First-principles data

Measurements on LiBGeO4 (I-4) find a refractive index of 1.6857 (at 589 nm, middle principal value). r2SCAN meta-GGA predicts that LiBGeO₄ in I4̄, #82 has a lowest optical-branch frequency at the BZ center (negative for an imaginary mode) of 241.9 cm^-1, an orientationally averaged electronic relative permittivity ε_r,∞ of 2.872, a mean long-wavelength refractive index of 1.695 and a birefringence n_∥ − n_⊥ relative to the optic axis of 0.011.
PET-OMat-S (machine-learned potential) gives PtCu₃Sn₄ in P2/m, #10 a lowest optical-branch frequency at the BZ center (negative for an imaginary mode) of 42.61 cm^-1.
RPBE gives cubic perovskite strontium tin oxide (under 5 GPa pressure) a lowest optical-branch frequency at the BZ center (negative for an imaginary mode) of 67.19 cm^-1.
MACE-MPA-0 (machine-learned potential) gives LaYAl₂O₆ in I4̄2m, #121 a lowest optical-branch frequency at the BZ center (negative for an imaginary mode) of -138.7 cm^-1.
GFN1-xTB (tight binding) gives SiGe in Cm (at 1 GPa) a lowest optical-branch frequency at the BZ center (negative for an imaginary mode) of 74.84 cm^-1.
GGA-PBE predicts that Mg₅Se₂Te₃ in C2/m, #12 (+1.12% shear, axes [100] and [010]) has a lowest optical-branch frequency at the BZ center (negative for an imaginary mode) of 37.60 cm^-1.
rev-vdW-DF2 predicts that ScGaN2 in R-3m has a lowest optical-branch frequency at the BZ center (negative for an imaginary mode) of 132.2 cm^-1.
SevenNet-l3i5+D3(BJ) (machine-learned potential) predicts that Ba₂Zr₂Ti₃O₁₂ in R3̄, #148 has a lowest optical-branch frequency at the BZ center (negative for an imaginary mode) of 88.07 cm^-1.
r2SCAN+rVV10 gives 1T-platinum(IV) selenide (remark: doubtful: it relaxed to a cell whose proportions differ from the given one's by over 8%) a lowest optical-branch frequency at the BZ center (negative for an imaginary mode) of 176.3 cm^-1.
MACE-MPA-0 (machine-learned potential) predicts that Na2H2AsI in Pm (remark: doubtful: it relaxed to a cell whose proportions differ from the given one's by over 8%) has a lowest optical-branch frequency at the BZ center (negative for an imaginary mode) of -1496 cm^-1.
PET-OMat-S (machine-learned potential) gives Nb8Ni2SiSb in P422 a lowest optical-branch frequency at the BZ center (negative for an imaginary mode) of 91.31 cm^-1.
GGA-PBEsol predicts that PtCuAl in F4̄3m, #216 has a lowest optical-branch frequency at the BZ center (negative for an imaginary mode) of 170.7 cm^-1.
GGA-PBEsol gives NaIO₂F₂ in Cmcm, #63 a lowest optical-branch frequency at the BZ center (negative for an imaginary mode) of 44.21 cm^-1, an orientationally averaged electronic relative permittivity ε_r,∞ of 2.803 and a mean long-wavelength refractive index of 1.674.
Experimentally, unstrained KNbO3 (Amm2) has an electronic permittivity of 4.69 and a refractive index of 2.33 (at 633 nm). DFT-LDA predicts that tetragonal potassium metaniobate (ε_biax = +2.25% in the (001) plane) has a lowest optical-branch frequency at the BZ center (negative for an imaginary mode) of -248.1 cm^-1, an orientationally averaged electronic relative permittivity ε_r,∞ of 6.443 and a mean long-wavelength refractive index of 2.538.
GGA-PBEsol gives Al₃InP₄ in P4̄3m, #215 (in the InGa₃P₄ lattice) a lowest optical-branch frequency at the BZ center (negative for an imaginary mode) of 89.52 cm^-1, an orientationally averaged electronic relative permittivity ε_r,∞ of 8.911, a mean long-wavelength refractive index of 2.985 and a birefringence n_∥ − n_⊥ relative to the optic axis of 0.000.
GGA-PBE gives nickeline (nickel monoarsenide) in P6₃/mmc, #194 (-2.4% (0001) biaxial strain, out-of-plane dimension fixed) a lowest optical-branch frequency at the BZ center (negative for an imaginary mode) of 135.7 cm^-1.
SevenNet-0 (machine-learned potential) predicts that In₃Na₅O₄ in I4/mmm, #139 has a lowest optical-branch frequency at the BZ center (negative for an imaginary mode) of -90.15 cm^-1.
GGA-PBEsol predicts that Cs₂AgYCl₆ in Fm3̄m, #225 (ε_biax = -2% in the (001) plane) has a lowest optical-branch frequency at the BZ center (negative for an imaginary mode) of -33.96 cm^-1, an orientationally averaged electronic relative permittivity ε_r,∞ of 3.361, a mean long-wavelength refractive index of 1.833 and a birefringence n_∥ − n_⊥ relative to the optic axis of -0.023.
MACE-MPA-0 (machine-learned potential) gives Ba₂SrTi₃O₉ in Pmm2, #25 (under uniaxial strain of +1% in the [010] direction) a lowest optical-branch frequency at the BZ center (negative for an imaginary mode) of -173.7 cm^-1.
SevenNet-0 (machine-learned potential) predicts that InLu₃O₆ in Pm, #6 has a lowest optical-branch frequency at the BZ center (negative for an imaginary mode) of 68.77 cm^-1.
rev-vdW-DF2 gives 1T-hafnium(IV) selenide (ε_biax = -1.5% in the (0001) plane) a lowest optical-branch frequency at the BZ center (negative for an imaginary mode) of 96.25 cm^-1.
GGA-PBE gives lanthanum(III) fluoride (LaF₃) in Pnma, #62 (under uniaxial strain of -0.5% in the [100] direction) a lowest optical-branch frequency at the BZ center (negative for an imaginary mode) of 77.00 cm^-1.
PET-OMat-S (machine-learned potential) predicts that SrTiGa4 in P6/mmm has a lowest optical-branch frequency at the BZ center (negative for an imaginary mode) of -101.8 cm^-1.
PET-OMat-S (machine-learned potential) predicts that NiAs-type SnCu in P6₃/mmc, #194 (under uniaxial strain of -1.5% in the [0001] direction) has a lowest optical-branch frequency at the BZ center (negative for an imaginary mode) of 103.1 cm^-1.
PET-MAD-S 1.6 (machine-learned potential) predicts that PbWO₅ in Pc, #7 has a lowest optical-branch frequency at the BZ center (negative for an imaginary mode) of 43.04 cm^-1.
DFT-LDA gives D022 titanium trialuminide a lowest optical-branch frequency at the BZ center (negative for an imaginary mode) of 204.3 cm^-1.
GGA-PBEsol predicts that rammelsbergite (NiAs2) in Pnnm has a lowest optical-branch frequency at the BZ center (negative for an imaginary mode) of 117.1 cm^-1.
GGA-PBE gives Sc3AlN4 in C2/m a lowest optical-branch frequency at the BZ center (negative for an imaginary mode) of 182.2 cm^-1.
PET-OMat-S (machine-learned potential) gives Fe₂ZrWO₈ in Amm2, #38 (remark: not the ground state) a lowest optical-branch frequency at the BZ center (negative for an imaginary mode) of 90.30 cm^-1.
r2SCAN meta-GGA predicts that calcite-type VBO3 in R-3c has a lowest optical-branch frequency at the BZ center (negative for an imaginary mode) of 250.6 cm^-1.
GFN1-xTB (tight binding) gives Al3PAs2 in Cmc21 a lowest optical-branch frequency at the BZ center (negative for an imaginary mode) of 55.90 cm^-1.
GGA-PBE predicts that an atomically thin sheet of WMoSe₄ (+1.5% in-plane uniaxial strain perpendicular to the shortest lattice vector) has a lowest optical-branch frequency at the BZ center (negative for an imaginary mode) of 97.68 cm^-1.